Simulation summary

formula; symmetry; case; theory; remark; result
lead(II) bromide; Cmce; 2D sheet, number of layers: 3; rev-vdW-DF2; -; "mean distance to the nearest neighbour 3.052 Å; height between the outermost atoms 16.44 Å; mean spacing of the layers 6.514 Å"
(11-20) SnGeSSe surface; R3m; film thickness 4.0 Å; r²SCAN; -; calculated band gap 1.4 eV
W3S4Se2; Cm; 2D sheet, number of layers: 1; LDA; doubtful; electron affinity 3.6 eV
PtNiCuAl3; R3m; Pb substituting for Pt, 25% Pb; vdW-DF2; -; density of states within about 0.4 eV of the Fermi level 0.465 states/eV per atom
ferrous chloride; R-3m; 2D sheet, number of layers: 4; rev-vdW-DF2; -; "density of states within about 0.2 eV of the Fermi level 0.804 states/eV per atom; spin polarisation near the Fermi level -100 %; largest spin moment on one atom 3.498 μB"
Mo2SSe3; P3m1; molybdenum-site bismuth (next to 6 Se), 1 out of 8; LDA; doubtful: it includes the strain energy of another functional's geometry; substitution energy 5.7 eV
platinum ditelluride; P-3m1; tellurium-site bismuth, 1 out of 18; PBE+D3(BJ); doubtful: the average over energy may be far from the value at the Fermi level itself, and can even change the other way; density of states within about 0.4 eV of the Fermi level 0.353 states/eV per atom
(111) copper surface; -; film thickness 4.2 Å; LDA; -; density of states within about 0.2 eV of the Fermi level 0.352 states/eV per atom
(0001) NiRe3 surface; P63/mmc; film thickness 4.4 Å; optB88-vdW; doubtful: it includes the strain energy of another functional's geometry; surface energy 3.1 J/m²
GaB5As6; Cm; -; GGA-PBE; -; "density 5.148 g/cm³; mean distance to the nearest neighbour 2.112 Å; lattice constant a 13.14 Å; lattice constant b 3.485 Å; lattice constant c 8.397 Å; β of the conventional cell 105.9 °"
Fe8SeSTe6; Amm2; -; PET-OMat-S (machine-learned potential); -; bulk modulus 28 GPa
SnSSe; P3m1; neutral tin self-interstitial, 36-atom host supercell; PBE+D3(BJ); -; largest shift of a host atom 0.383 Å
ZrNbN2; P-6m2; (11-20) surface, 4.6 Å film; GGA-PBE; -; surface energy 2.3 J/m²
Pt6GaSn; P4/mmm; neutral Pt vacancy (next to 8 Pt and 4 Sn), 32-atom cell; LDA; -; density of states within about 0.4 eV of the Fermi level 0.481 states/eV per atom
Ni4Fe3; R-3m; -; MACE-MPA-0 (machine-learned potential); -; elastic constant C44 67.68 GPa
SnBiSbTe4; R3m; sheet, 1 layer; optB88-vdW; doubtful; electron affinity 4.3 eV
NiAs-type vanadium phosphide; P63/mmc; -; r²SCAN; -; calculated band gap 0.0 eV
ZnHgSTe; P3m1; -; GGA-PBEsol; -; volume 27 Å³ per atom
InAlSc4N6; C2/m; scandium-site cadmium (site 1 of 2), 1 out of 8; GGA-PBE; -; "calculated widest gap near the Fermi level 1.106 eV; calculated gap between filled and empty levels 0.022 eV"
LaAg2Mg; -; thin film exposing the (110) face, around 10 Å in thickness, indices relative to the ordered structure's axes, outermost La exchanged for Y; RPBE; -; work function 3.1 eV
MgSb2O6; C2/m; -; GGA-PBEsol; -; mean distance from Sb to its 5 nearest neighbours 1.971 Å
ZnCdSe2; P3m1; -; PET-MAD-S 1.6 (machine-learned potential); -; volume 26 Å³ per atom
ZnCdSeTe; P3m1; tellurium-site antimony (next to 3 Cd and 1 Zn), 25% Sb substitution; revTPSS; doubtful; "net spin moment of the cell 0.174 μB; largest spin moment on one atom 0.065 μB"
SnSi3; P-4m2; tin-site antimony, 1 out of 8; r²SCAN; -; "lattice constant a 4.025 Å; lattice constant c 5.761 Å; mean distance from the doped site to its 4 nearest neighbours 2.594 Å; change in volume per atom -0.247 %"